First-principles data

According to harmonic transition-state theory on RPBE//rev-vdW-DF2, the decomposition of adsorbed SiClI3 to adsorbed SiClI2 and adsorbed I on the silicon-terminated (10-11) face of hexagonal MoSi2 (remark: the saddle has no imaginary mode on a rigid slab) has a log10 of the reactive sticking probability at 300 °C of -11.3.